crystal  symmetry  theory  remark  result
intermetallic TaCu3  #225  r²SCAN  -  lattice constant a 5.927 angstrom; volumetric mass density 11.86 g/cm³; average nearest-neighbor distance 2.566 angstrom
Mg4SiGe3N8  #81  r²SCAN  -  theoretical band gap 3.61 eV
MgY2Ag  P4/mmm  GGA-PBEsol  -  volume per atom 24.5 Å³/atom
lithium barium silver phosphide LiBa2AgP2  #187  SOGGA11  doubtful  ε∞ (isotropic average) 9.520; direction-averaged n(0) 3.085